Calculated properties

HSE06 gives Ni2Pt3Ti5Ge5 (space group C2) a theoretical largest spacing between adjacent energy levels near the Fermi level of 1.013 eV and a theoretical HOMO-LUMO energy gap ΔEHL of 1.013 eV.

r2SCAN gives the (100) surface of CuNb2O6 (space group P-1) (10.9 Å film) (remark: not the ground state) a surface energy of 0.81 J m-2.

HSE06 gives neutral H in an interstitial position (H_{i}) in GaB4P4Sb (space group I-4) (30-site supercell) a theoretical largest spacing between adjacent energy levels near the Fermi level of 1.043 eV and a theoretical HOMO-LUMO energy gap ΔEHL of 0.000 eV.

r2SCAN gives the (100) surface of Ni2PtCo (space group I4/mmm) (7.2 Å thick film) a net spin moment of 0.98 μB/atom.

r2SCAN+rVV10 gives the (110) surface of LiMgPdSn-type SnCoFeTi (8.5 Å thick film) (remark: doubtful) a net spin moment of 0.75 μB/atom.

PBEsol gives Zn3Zr12Hf (space group P4/mmm) a near-Fermi-level density of states (DOS, window half-width ≈ 0.4 eV) of 1.021 states/eV per atom.

r2SCAN predicts that a Pb substitutional on Ag (Pb_{Ag}) in AgY4 (space group I4/m) (1-in-5 replacement) has a ΔE_sub of -0.69 eV.

SevenNet-l3i5 (machine-learned potential) predicts that a neutral Ta vacancy (4-fold site) in BaTa5O8 (space group P4/m) (28-atom cell, from the pure elements) has a ΔEf of 3.08 eV.